compound & symmetry & case & theory & remark & result \\
\hline
alpha-aluminium oxide & R-3c, rhombohedral & Zn_Al–H_i center, overall spin moment 1 μB when the defect charge is -1, 0 μB when it is -2 & HSE06 + one-dimensional multiphonon theory & one charge is never the lowest (negative U); the pair isn't bound at some charges; such values missed their lab check badly, and real capture can be far faster & electron-capture cross section of the -1 charge state at 300 K, direct multiphonon process 1.1e-16 cm²; electron-capture cross section of the -1 charge state at 150 K, direct multiphonon process 2.2e-17 cm²; electron-capture cross section of the -1 charge state at 450 K, direct multiphonon process 2.8e-16 cm²; nonradiative electron capture coefficient at 300 K, direct multiphonon emission, for a center initially in charge state -1 2.2e-09 cm³/s; activation energy of the electron capture cross-section near 300 K, charge state -1 0.06 eV \\
beta-Ga2O3 & C2/m & N on O's site next to a vacancy of Ga, on the Ga site with 4 O neighbours at a mean 1.84 Å and the O site with 3 Ga neighbours at a mean 1.87 Å, net spin 1 μB at charge -1 and 0 μB at charge -2, in a metastable form at charge -2 & HISS + one-dimensional multiphonon theory with HSE06 coupling & one charge is never the lowest (negative U); such values missed their lab check badly, and real capture can be far faster & electron-capture cross section of the -1 charge state at 300 K, direct multiphonon process 2e-19 cm² \\
ceria (CeO2) & Fm-3m & Sc on Ce's site, net spin 1 μB at charge 0 and 0 μB at charge -1 & DD-r2SCAN + one-dimensional multiphonon theory with HSE06 coupling & from an extrapolated curve; such values missed their lab check badly, and real capture can be far faster & electron-capture cross section of the 0 charge state at 300 K, direct multiphonon process 4.1e-20 cm² \\
rutile TiO2 & P42/mnm & vacancy of Ti, net spin 2 μB at charge 0 and 1 μB at charge -1 & HSE06 + one-dimensional multiphonon theory & one charge is never the lowest (negative U); one vibration describes it poorly; depends on the cell's size; from an extrapolated curve; other routes probably dominate; such values missed their lab check badly, and real capture can be far faster & electron-capture cross section of the 0 charge state at 300 K, direct multiphonon process 2.2e-18 cm²; electron-capture cross section of the 0 charge state at 150 K, direct multiphonon process 1.7e-18 cm²; electron-capture cross section of the 0 charge state at 450 K, direct multiphonon process 2.4e-18 cm²; nonradiative electron capture coefficient at 300 K, direct multiphonon emission, for a center initially in charge state 0 2.8e-11 cm³/s; activation energy of the electron capture cross-section near 300 K, charge state 0 0.01 eV \\
wurtzite gallium(III) nitride & P6_3mc, hexagonal & Li_Ga–Mg_Ga center, overall spin moment 2 μB when the defect charge is +1, 1 μB when it is 0 & r2SCAN + one-dimensional multiphonon theory with HSE06 coupling & the same atoms are lower as another defect; the spin is unsure; from an extrapolated curve; other routes probably dominate; such values missed their lab check badly, and real capture can be far faster & σp(T = 300 K) for direct multiphonon capture of a hole at a defect of charge 0 1.4e-19 cm² \\
4H-carborundum & - & C_Si–F_i center, Si(h) site, total magnetization 0 μ_B (q = +1) and 1 μ_B (q = 0) & HSE06 + one-dimensional multiphonon theory & one charge is never the lowest (negative U); other routes probably dominate; such values missed their lab check badly, and real capture can be far faster & electron-capture cross section of the +1 charge state at 300 K, direct multiphonon process 1.7e-15 cm²; electron-capture cross section of the +1 charge state at 150 K, direct multiphonon process 2e-15 cm²; electron-capture cross section of the +1 charge state at 450 K, direct multiphonon process 1.9e-15 cm²; nonradiative electron capture coefficient at 300 K, direct multiphonon emission, for a center initially in charge state +1 3.3e-08 cm³/s; activation energy of the electron capture cross-section near 300 K, charge state +1 0.00 eV; σp(T = 300 K) for direct multiphonon capture of a hole at a defect of charge 0 6e-20 cm² \\
InGaZnO4 & P2/m & Si on Ga's site next to a vacancy of In, with its cations ordered, on the In site with 6 O neighbours at a mean 2.19 Å, net spin 2 μB at charge +2 and 1 μB at charge +1 & DD-r2SCAN + one-dimensional multiphonon theory with HSE06 coupling & the same atoms are lower as another defect; from an extrapolated curve; other routes probably dominate; such values missed their lab check badly, and real capture can be far faster & electron-capture cross section of the +2 charge state at 300 K, direct multiphonon process 1.9e-20 cm² \\
m-zirconium oxide & - & As_O, 3-fold Zr-coordinated O site, mean distance 2.09 Å, total magnetic moment 0 μB for q = +3 and 1 μB for q = +2, metastable configuration for q = +3 & r2SCAN + one-dimensional multiphonon theory with HSE06 coupling & it has rearranged away from the named sites; one charge is never the lowest (negative U); other routes probably dominate; such values missed their lab check badly, and real capture can be far faster & electron-capture cross section of the +3 charge state at 300 K, direct multiphonon process 1.7e-16 cm² \\